Calculated properties

At the r²SCAN+rVV10 level, a C atom (bonded to 3 H and Si; one of 6 alike) of intact adsorbed SiMe3(NHSiMe3) on bare Ru(0001) (coverage 0.99 per nm²) (remark: at best metastable, as a reacted form is lower) shows a bond length C-H of 1.09 Å, a bond length C-Si of 1.87 Å and a height above the adsorbate-free surface's top heavy atom of 5.7 Å.
According to optB88-vdW//rev-vdW-DF2, IrF6(ad) + H(ad) → IrF5(ad) + HF(ad) on IrSi(011) (Si termination, b < a < c) (remark: this method puts whole depositions too far uphill) has a reaction energy (each species adsorbed separately) of -0.95 eV.
According to transition-state theory on HSE06-D3(BJ)//r²SCAN+rVV10, FC6H4NH2 adsorbed on amorphous Al2O3 surface with an OH density of 7.2 nm⁻² (1.11 nm² cell) (remark: not checked against measurements; one patch of a glass that a learned potential made; the slab has a lower form) has a Arrhenius activation energy of molecular desorption (250 °C) of 1.35 eV, a log10 of the rate constant of molecular desorption in s⁻¹ (150 °C) of 2.2, a log10 of the rate constant of molecular desorption in s⁻¹ (250 °C) of 5.3, a log10 of the rate constant of molecular desorption in s⁻¹ (350 °C) of 7.4 and a log10 of the rate constant of molecular desorption in s⁻¹ (450 °C) of 8.9.
According to ωB97M-V//ωB97X-D3(BJ), the loss of Cl⁻ from AlFCl on gas-phase electron attachment to leave neutral AlF (remark: not checked against measurements) has a thermochemical threshold energy at 0 K of -0.87 eV.
According to r²SCAN, V_O + H near the interface of a-HfO2 on a-In3GaZn2O8 (6.4 Å into the amorphous In3GaZn2O8 from interface 1) (remark: one site in one model; the passivant doesn't stay bonded at the defect; not checked against measurements) has a binding energy (positive if bound) relative to a free H atom (charge +1 before and after) of 3.34 eV.
According to PBEsol on r²SCAN+rVV10 geometries, a free-standing (011) film of 8 cation layers cut from polar orthorhombic (Pca21) Hf0.5Zr0.5O2 (polar axis c, Hf and Zr in alternate planes, with 4 H2O taken up on each face and 1 × (H⁺ taken off on the positive face and H⁺ added on the negative face) per 37 Å² cell) (remark: not checked against measurements) has a surface energy (mean of both faces, relative to the crystal and free H2O at 0 K) of -0.6 J/m², an energy relative to the bulk monoclinic (P21/c) phase and free H2O at 0 K of -115.0 meV per cation and an energy of the crystal that it was cut from relative to the bulk monoclinic (P21/c) phase of 55.2 meV per cation.
At the r²SCAN level, C_i in RuAl (space group Pm-3m) (most stable site, C next to 2 Al and 4 Ru, C taken from diamond) (remark: not checked against measurements) shows a solution energy (without zero-point energy) of 1.17 eV.
At the DFT-LDA level, (Mg, Nb)-codoped GaN in the rocksalt structure (8.33% and 4.17% of cation sites, respectively) (stress-free, one quasi-random Ga42Mg4Nb2N48 cell) (remark: the same calculation in r2SCAN+rVV10 missed its lab check) shows an energy relative to the wurtzite phase of 694.9 meV per formula unit.
At the HISS level, an O vacancy with added N near the interface of amorphous Al2O3 on amorphous InGaZnO4 (1.5 Å into the amorphous InGaZnO4 from interface 1) (remark: one site in one model; the glass itself may hold the carrier; includes a wider rearrangement of the stack; the same calculation in HSE06 missed its lab check) shows a transition level above valence band of amorphous InGaZnO4 (+1/-1) of 2.60 eV.
At the scalar-relativistic MP2 level, a pair of neutral Ge and Mo atoms in vacuum (lowest electronic state found, relative to the separate atoms) (remark: not checked against measurements) shows an interaction energy (0.45 Å apart) of 2848.3 eV, an interaction energy (0.5 Å apart) of 2100.1 eV, an interaction energy (0.6 Å apart) of 1103.5 eV, an interaction energy (0.7 Å apart) of 618.7 eV, an interaction energy (0.8 Å apart) of 371.5 eV and an interaction energy (0.9 Å apart) of 233.3 eV.
According to LAK on r²SCAN geometries, 3C-SiC (space group F-43m) doped with 3.0×10²¹ cm⁻³ As occupying 6.25% of the Si sites (periodic array of neutral dopants, at the undoped r2SCAN lattice, no spin-orbit coupling) (remark: the same calculation in HSE06 missed its lab check) has an optical effective mass (undoped host with as many electrons in rigid bands) of 0.419 m_e and a unscreened plasma energy (undoped host with as many electrons in rigid bands) of 3.15 eV.
According to PBEsol ΔSCF on r²SCAN+rVV10 geometries, an Ir atom (in C8H12Ir; bonded to 4 C, and to 2 O of the surface) of the adsorbed product of the step O-H* + Ir(EtCp)(cod) → O-Ir(cod)* + EtCpH (cod = 1,5-cyclooctadiene) on α-cristobalite SiO2(101) with 4.9 single silanols per nm² (coverage 0.61 per nm²) (remark: not checked against measurements; the product may have lower forms; less sure for a transition metal in a compound) has a core-level Ir 4f7/2 binding-energy shift (relative to Ir bonded to 9 C in gaseous Ir(EtCp)(cod)) of 0.17 eV.
According to LAK on r²SCAN geometries, an O atom (bonded to 2 Ga and 1 Zn; 3.94 Å from the defect) at interstitial H (charge -1; as a hydroxyl; nearest metals Zn at 2.6 Å, In at 2.8 Å, In at 2.8 Å, Zn at 2.9 Å and Zn at 3.1 Å) in InGaZnO4 in a low-density amorphous state at 4.75 g/cm³ (remark: such values missed their lab check; a learned potential made the glass; it may ionize in a larger cell; metals trap two of the electrons, and in HSE06 such forms are almost never as stable as charge +1) has a quadrupole coupling C_Q of ¹⁷O of 5.25 MHz.
According to r²SCAN+rVV10, barium-doped ZrO2 in the polar Pca2_1 phase, Ba on 3.12% of cation sites with compensating V_O on 1.56% of O sites ((111) film at -1% biaxial strain, one quasi-random Zr31BaO63 cell) has a mean Born effective charge of Ba of 2.87 e, a mean Born effective charge of Zr of 5.36 e and a mean Born effective charge of O of -2.68 e.
According to ωB97M-V/C-PCM//B3LYP-D4, the aqueous oxidation of the Si-Si bond of Si(SiH3)(SnH3)(OH)-SiH3 (a cluster model of SiGeSn) by H2O2 (3 further explicit waters, etchant at 1 mol/L, one-step oxidation) (remark: this method missed its lab check; the change with temperature is unreliable; a lower path may exist; probably too high, as this functional overestimates saddles with a long O-O bond) has a log10 of the Eyring rate per bond in s⁻¹ (80 °C, 1 mol/L of etchant) of -10.0.
At the DLPNO-CCSD(T)/CBS//B3LYP-D4 plus ωB97M-V/SMD solvation level, the aqueous cleavage of the Si-O bond of Si(CH3)3-OSi(OH)3 (a cluster model of a silylated oxide or low-k film) by water (3 further explicit waters, in pure water, direct path with no adduct) (remark: this method missed its lab check) shows a Gibbs energy barrier at 25 °C (largest rise from the reactants or any minimum reached first) of 156.4 kJ/mol and a log10 of the Eyring rate per bond in s⁻¹ (25 °C, in pure water) of -14.6.